{"formula": "TaN", "sg": "P-6m2", "case": "free-standing 0.72 nm thick (0001) film, 5 atomic layers, both faces Ta-terminated, with 6.7 F atoms/nm² adsorbed in an ordered layer on the top face", "xc": "r2SCAN", "remark": "not checked against measurements; magnetic here, unlike the bulk, perhaps spuriously; not relaxed again in its lowest spin state", "adsorption energy per F atom (against ½ F2, negative if bound, without zero-point energy) [eV]": -5.24}